First-principles data

compound; symmetry; system; method; remark; result
Bi2CoFeO6; R3; -; Meep, on r²SCAN with the gap of HSE06; -; "wire-grid extinction ratio (ER) at λ = 248 nm 28.9 dB; WGP transmittance at 248 nm 45 %"
AgCuCdSiSe4; I-4; -; Boltzmann equation in r²SCAN; -; "fraction of the phonon thermal conductivity carried by interband tunneling at room temperature (r2SCAN BTE) 9.58 %; max/min LTC anisotropy at room temperature (DFT-r2SCAN + BTE) 1.24; worst-direction phonon thermal conductivity k_ph at room temperature (Boltzmann transport, r2SCAN) 1.01 W/m-K; average phonon linewidth-to-frequency ratio at room temperature from the Boltzmann transport equation with r2SCAN 4.28 %; average lattice thermal conductivity at room temperature from the Boltzmann transport equation with r2SCAN 1.17 W/m-K"
Sr6HfO8; Fm-3m; -; HSE; -; "lattice contribution to the a-axis thermal conductivity at 600 K (HSE06 + BTE) 2.37 W/m-K; lattice thermal conductivity along the b axis at 600 K from the Boltzmann transport equation with HSE06 2.37 W/m-K; phonon thermal conductivity along c at 600 K from Boltzmann transport calculations with the HSE06 hybrid functional 2.37 W/m-K; Λ at κ_cum/κ_L = 0.5 (HSE06 phonon BTE, 600 K) 16.0 nm; HSE06-BTE average κ_lat at 600 K with no isotope scattering 2.38 W/m-K; Γ_4ph/Γ_total of heat-carrying modes (600 K, BTE, HSE06) 10.2 %"
Ti3Co4Ga; R-3m; -; r²SCAN; -; "mass density 7.28 g cm⁻³; energy above the lowest-energy combination of other phases -5 meV/atom; energy of cohesion 4.94 eV per atom; total density of states (TDOS) at E_F 0.28 per eV per atom"
LiCa3RuO6; R-3c; -; r²SCAN; -; formation energy from the elements -2.52 eV per atom
ZrVSi; P4/nmm; -; r²SCAN; -; "electron mean free path–resistivity product λρ_0 16.7 10⁻¹⁶ Ω m²; (ρλ)_min (best transport axis) 13.6 10⁻¹⁶ Ω m²; resistivity times electron mean free path along the axis where the product is largest 30.7 10⁻¹⁶ Ω m²; spin polarization P of the electric current (P < 0 for minority spin) 0.00 %"
Zn3MnFe8O16; P-4m2; -; r²SCAN+U, with HSE06's ε∞; -; maximum zone-center phonon frequency with LO-TO splitting 657 cm⁻¹
Ba2GeP2; P21/c; -; derived from AMSET without the carriers' screening of phonons (r²SCAN's bands fitted to HSE06's, with spin-orbit coupling), and from the phonons' Boltzmann equation (r²SCAN+rVV10); -; dimensionless figure of merit at 600 K, optimised over electron concentration, with the phonon thermal conductivity scaled from 300 K 0.404
D019 La3Al; -; (30-31) surface plane; r²SCAN; -; E_surf 0.85 J m⁻²
InSiS3; P-31m; -; HSE; -; "calculated minimum direct energy gap 3.00 eV; calculated band gap including spin-orbit coupling 2.56 eV; mass density 3.13 g cm⁻³; energy above the lowest-energy combination of other phases 45 meV/atom"
FeCo4Ga; C2/m; (310) surface plane; r²SCAN; -; E_surf 2.09 J m⁻²
4H-barium rhodate; -; -; r²SCAN+DMFT at 600 K; -; relative change in resistivity for a tenfold reduction in the assumed scattering rate 59 %
nickel germanate; Fd-3m; temperature: 300; Boltzmann equation in the hybrid HSE06; -; "average phonon broadening relative to mode frequency at room temperature from the BTE with the HSE06 hybrid functional 1.10 %; coherence fraction κ_C/κ_L at room temperature (HSE06, BTE) 2.00 %"
Ag2ZnSiO4; Pc; -; a fit to the RPA's screening (on r²SCAN's bands); -; range-separation parameter μ 1.41 Å⁻¹
Lu3SeS2; P-3m1; -; linear response in r²SCAN; -; electron-phonon coupling parameter λ_el-ph 1.00
CaFe2O4-type BaDy2O4; -; -; PBE0; 4f levels left out; calculated band gap 5.51 eV
Sr3BiN; Pm-3m; -; AMSET without the carriers' screening of phonons (r²SCAN's bands fitted to HSE06's, with spin-orbit coupling); -; "μ_h (AMSET, 600 K) 61 cm²/(V s); p-type PF_max (AMSET, 600 K) 4.6 μW/(cm K²); S (AMSET, p = 10¹⁹ cm⁻³, T = 600 K) 219 μV/K; dimensionless figure of merit at 600 K, optimized over hole concentration, for an assumed phonon thermal conductivity 0.23; μ_h (AMSET, 600 K, second-best axis) 61 cm²/(V s); Fröhlich scattering rate for holes in the pristine material at 600 K 130.2 per ps"
Sc2TiN3; I4/mmm; -; isotropic Eliashberg theory in r²SCAN; -; r2SCAN-based critical temperature within the isotropic Migdal–Eliashberg formalism 1.3 K
CoGa4; R-3m; (10-11) surface, no spin; r²SCAN; -; WF 4.41 eV
LuSnSbO6; P312; -; perturbation theory (r²SCAN); -; electronic contribution to the dielectric constant as entered in AMSET 3.8
Li3Nb12O31; Pm; -; r²SCAN; -; calculated band gap 1.35 eV
ZnBe2Te3; Cc; -; AMSET without the carriers' screening of phonons (r²SCAN's bands fitted to HSE06's, with spin-orbit coupling); -; "μ_h (AMSET, 900 K) 35 cm²/(V s); p-type PF_max (AMSET, 900 K) 20.3 μW/(cm K²); S (AMSET, p = 10¹⁹ cm⁻³, T = 900 K) 405 μV/K; dimensionless figure of merit at 900 K, optimized over hole concentration, for an assumed phonon thermal conductivity 1.01; μ_h (AMSET, 900 K, second-best axis) 34 cm²/(V s); Fröhlich scattering rate for holes in the pristine material at 900 K 95.2 per ps"
LaTiSbO6; P312; -; r²SCAN; -; "a-axis lattice thermal conductivity at room temperature (r2SCAN, phonon BTE) 5.30 W/m-K; phonon thermal conductivity along b at room temperature from r²SCAN Boltzmann transport calculations 5.30 W/m-K; lattice thermal conductivity along the c axis at room temperature (BTE, r2SCAN) 4.29 W/m-K; cutoff MFP giving half of the total lattice thermal conductivity at room temperature by the BTE with the r2SCAN meta-GGA 15.6 nm; average LTC at room temperature excluding isotope scattering, from r2SCAN Boltzmann transport calculations 4.98 W/m-K; four-phonon (4ph) share of scattering among the phonons responsible for heat transport at room temperature from the Peierls–Boltzmann equation in r2SCAN 4.4 %"
holmium aluminate; Pnma; -; HSE; -; "mass density 7.94 g cm⁻³; energy above the lowest-energy combination of other phases 4 meV/atom"